Simulation summary

[transition-state theory on RPBE//r²SCAN+rVV10] 4H-SiC(0001), with one H on each top Si atom, etch step (*C)3SiH + HCl(g) → (*C)3SiCl + H2(g) (HCl replacing H), 0.98 nm² cell (remark: r2SCAN+rVV10 missed its lab check on barriers; on the hexagonally stacked one of this polytype's two terraces): log10 of the reaction rate per free site in s⁻¹ from the gas phase at 1 Torr and 25 °C = -30.8, log10 of the reaction rate per free site in s⁻¹ from the gas phase at 1 Torr and 250 °C = -16.3, log10 of the reaction rate per free site in s⁻¹ from the gas phase at 1 Torr and 600 °C = -8.5
[harmonic transition-state theory on RPBE//rev-vdW-DF2] elementary step C₂H₂* → 2CH* on the Mo(321) surface: log10 of the forward rate constant in s⁻¹ at 200 °C = -1.5, log10 of the forward rate constant in s⁻¹ at 300 °C = 1.2, log10 of the forward rate constant in s⁻¹ at 400 °C = 3.0, log10 of the reverse rate constant in s⁻¹ at 300 °C, per site at unit coverages = 2.6, log10 of the reactive sticking coefficient at 300 °C = 0.0
[ωB97M-V//ωB97X-D3(BJ)] the gas-phase dissociation SnHEt⁺ → SnEt + H⁺ (remark: not checked against measurements): dissociation energy at 0 K = 8.22 eV
[rev-vdW-DF2] SiCl₃ on Si-terminated Mo₅Si₃(110) (remark: some starts fell apart, so it may be short-lived): Bader charge on the adsorbate (net) = -0.41 e, adsorption-induced work function shift Δφ for a surface area of 1.01 nm² per adsorbate = 0.39 eV, upper end of the adsorbate's harmonic vibrational spectrum = 485 cm-1
[scalar-relativistic r²SCAN] an isolated pair of neutral Na and Ir atoms, lowest electronic state found, relative to the separate atoms (remark: not checked against measurements): interaction potential at an internuclear distance of 0.25 Å = 8065.3 eV, interaction potential at an internuclear distance of 0.3 Å = 5141.4 eV, interaction potential at an internuclear distance of 0.35 Å = 3440.1 eV, interaction potential at an internuclear distance of 0.4 Å = 2397.0 eV, interaction potential at an internuclear distance of 0.45 Å = 1715.8 eV, interaction potential at an internuclear distance of 0.5 Å = 1246.1 eV
[PBEsol on r²SCAN+rVV10 geometries] 8-formula-unit SrTiO₃ perovskite supercell with 4 Ca substituted for Sr, one quasi-random cell, (001) film clamped to the lattice of SrVO3, space group Pm, pseudocubic axes a ≤ b (remark: not checked against measurements; for one orientation of the dopants): mean Born dynamical charge of titanium in the a direction = 7.01 e, average Born dynamical charge of Ti along b = 7.06 e, average Born effective charge of Ti along the c axis = 6.14 e, mean Born dynamical charge of oxygen in the a direction = -3.17 e, average Born dynamical charge of O along b = -3.20 e, average Born effective charge of O along the c axis = -2.89 e
[PBE0-D3(BJ)/SMD//B3LYP-D4] the aqueous cleavage of the Sn-O bond of Sn(OH)3-OGa(OH)2(H2O) (a cluster model of an oxide of In, Ga, Zn or Sn, such as IGZO or ITO) by HCl, 3 further explicit waters, etchant at 1 mol/L, its parts already together, an alternative to the lowest path found, a path on which the metal first binds the new group (remark: this method missed its lab check; the metal has fewer neighbors than in many solids, so may react far more easily than its film; the metal may hold too few waters; ωB97M-V's barriers on metals are below measured ones; forms with a further bridge, which can be much lower, were left out): Gibbs free energy barrier at 25 °C (largest rise from the reactants or any preceding minimum) = 43.5 kJ/mol
[rev-vdW-DF2] the reaction Ni(CO)4* → Ni(CO)3* + CO* on Al/Ni-terminated NiAl(110) precovered with 3.2 CH3 per nm², 0.94 nm² cell (remark: this method missed its lab check on clean surfaces' barriers): apparent activation energy relative to the gas-phase reactant = -1.76 eV
[r2SCAN meta-GGA] amorphous In-Zn mixed oxide with a molar In-to-Zn ratio of 1:2, Zn atom (bonded to 4 O; 3.93 Å from the defect) at interstitial H (charge +1; as a hydroxyl; nearest metals Zn at 2.4 Å, Zn at 2.6 Å, Zn at 2.6 Å, In at 2.7 Å and In at 2.8 Å) (remark: not checked against measurements; a learned potential made the glass; without the cell's charged background, about 0.2 eV higher per unit of positive charge; with the core hole its sign may differ): initial-state Zn 1s core-level shift (CLS) from the mean Zn binding energy in the defect-free film = 0.11 eV, Zn 1s binding energy shift in the initial-state approximation, relative to the same atom without the defect = 0.12 eV
[ωB97M-V//ωB97X-D3(BJ)] reaction HC₃N⁺(g) → NCCC(g) + H⁺(g), parent molecule: cyanoacetylene (remark: not checked against measurements): dissociation energy at 0 K = 7.99 eV
[rev-vdW-DF2//r²SCAN+rVV10] Si(110), with one H on each top Si atom, etch step (*Si)SiF3 + HF(g) + HF(g) → *SiH + HF(g) + SiF4(g) (HF breaking the last Si-Si back bond, with a second HF as the proton's relay; once the site has reacted with 2 HF), 1.25 nm² cell (remark: r2SCAN+rVV10 missed its lab check on barriers): E_act (adsorbed reactants → TS) = 1.84 eV, transition state energy E_TS referenced to the free reactants = 1.25 eV
[r²SCAN with semicore states] amorphous mixed oxide of indium, gallium and zinc in the atomic proportions 2:2:1, O atom (bonded to 3 In and 1 Zn at 1.96 to 2.36 Å), defect-free, quenched sample 7 (remark: such values missed their lab check; a learned potential made the glass): nuclear quadrupole coupling constant C_Q of ¹⁷O = -3.18 MHz